First-principles data

At the r2SCAN+rVV10 level, In4AsP3 (space group Amm2) (at 600 K) shows a lattice contribution to the thermal conductivity parallel to a of 14 W m⁻¹ K⁻¹, a κ_lat (b axis) of 13 W m⁻¹ K⁻¹ and a lattice part of the thermal conductivity along c of 13 W m⁻¹ K⁻¹.

At the r2SCAN+U level, Gd2NiO4 (space group I4/mmm) (remark: has imaginary modes; without LO-TO splitting) shows a top zone-centre optical mode of 764 cm⁻¹.

At the DFT (r2SCAN) level, Li3AlH6 (space group R-3) shows an εs of 9.0.

According to hybrid DFT (HSE06), holes in ErO2H2Cl (space group #11) has a 300 K Seebeck coefficient when doped to 1e+18 carriers per cubic centimeter of 589 μV K⁻¹, a 300 K Seebeck coefficient when doped to 1e+19 carriers per cubic centimeter of 392 μV K⁻¹, a 300 K Seebeck coefficient when doped to 1e+20 carriers per cubic centimeter of 205 μV K⁻¹ and a 300 K Seebeck coefficient when doped to 1e+21 carriers per cubic centimeter of 70 μV K⁻¹.

According to r2SCAN + spin-orbit coupling, holes in ordered Cs0.5Li0.5F (space group #15) (remark: The holes are so heavy that they may hop rather than move in bands, which the calculation assumes) has a maximum S²σ/τ at 300 K of 12 ×10¹⁰ W/(m K² s), a maximum S²σ/τ at 600 K of 13 ×10¹⁰ W/(m K² s) and a maximum S²σ/τ at 900 K of 12 ×10¹⁰ W/(m K² s).

At the r2SCAN+rVV10 level, SnBa2Se2S2 (space group #11) shows a √⟨u_a²⟩ of Se at 298 K of 0.134 Å, an RMS atomic displacement (Se, b axis, 298 K) of 0.187 Å, an rms displacement of Se along c at 298 K of 0.111 Å, a √⟨u_a²⟩ of S at 298 K of 0.123 Å, an RMS atomic displacement (S, b axis, 298 K) of 0.106 Å and an rms displacement of S along c at 298 K of 0.126 Å.

According to r2SCAN + spin-orbit coupling, n-type carriers in zinc indium tin arsenide (ZnIn2SnAs4) (space group #121) (remark: The undoped crystal's own electrons and holes change the coefficient by 10 μV/K or more up to 10¹⁸ per cm³ at 600 K and up to 10¹⁸ at 900 K, and the second set's often at heavier doping and lower temperature too. Those values hang on the gap, and on giving electrons and holes the same relaxation time. r2SCAN usually makes a gap too narrow. HSE06 gives these bands a gap of 0.49 eV) has a peak relaxation-time-normalized power factor at 600 K with S at least 100 μV K⁻¹ in absolute value of 1.5 ×10¹⁰ W/(m K² s) and a peak relaxation-time-normalized power factor at 900 K with S at least 100 μV K⁻¹ in absolute value of 3.4 ×10¹⁰ W/(m K² s).

According to DFT (r2SCAN), Cu3Au-type Cu3Pd has an average on-site force constant of Pd of 169 N/m and an average on-site force constant of Cu of 110 N/m.

According to DFT (r2SCAN), rubidium bismuth oxide (Rb3BiO3) (space group #198) has a vibrational contribution to the free energy at 50 K of 33 meV atom⁻¹, a vibrational contribution to the free energy at 100 K of 27 meV atom⁻¹, a vibrational contribution to the free energy at 200 K of 3 meV atom⁻¹, a vibrational contribution to the free energy at 298 K of -32 meV atom⁻¹, a vibrational contribution to the free energy at 600 K of -179 meV atom⁻¹ and a vibrational contribution to the free energy at 1000 K of -433 meV atom⁻¹.

At the HSE06 + spin-orbit coupling level, holes in elpasolite-type N2H8NaAlF6 (remark: The holes are so heavy that they may hop rather than move in bands, which the calculation assumes) shows a 600 K Seebeck coefficient when doped to 1e+18 carriers per cubic centimeter of 886 μV K⁻¹, a 600 K Seebeck coefficient when doped to 1e+19 carriers per cubic centimeter of 688 μV K⁻¹, a 600 K Seebeck coefficient when doped to 1e+20 carriers per cubic centimeter of 490 μV K⁻¹ and a 600 K Seebeck coefficient when doped to 1e+21 carriers per cubic centimeter of 291 μV K⁻¹.

According to r2SCAN and r2SCAN+rVV10, indium selenide (InSe2) (space group #12) has a highest polar LO phonon frequency of 215 cm⁻¹.

At the HSE06 + spin-orbit coupling level, n-type carriers in příbramite (CuSbSe2) (space group #62) shows a 300 K Seebeck coefficient when doped to 1e+18 carriers per cubic centimeter of -571 μV K⁻¹, a 300 K Seebeck coefficient when doped to 1e+19 carriers per cubic centimeter of -375 μV K⁻¹, a 300 K Seebeck coefficient when doped to 1e+20 carriers per cubic centimeter of -193 μV K⁻¹ and a 300 K Seebeck coefficient when doped to 1e+21 carriers per cubic centimeter of -65 μV K⁻¹.